| Compound | Symmetry | Functional | DOS within ~0.2 eV of E_F [states/eV per atom] | Spin polarization near the Fermi level [%] | Largest on-site spin moment [μB] |
|---|---|---|---|---|---|
| VYOSe2 | C2/m | DFT (r2SCAN) | 0.096 | 80.30 | 1.943 |
| GaMn | P2_13 | DFT (r2SCAN) | 0.554 | -69.21 | 3.396 |